Calculated properties

1. amorphous-phase IrSi, amorphized by a melt-quench cycle: PBEsol (remark: a learned potential made the glass) shortest distance from Ir to the nearest Ir 2.62 Å, shortest distance from Ir to the nearest Si 2.25 Å, shortest distance from Si to the nearest Si 2.44 Å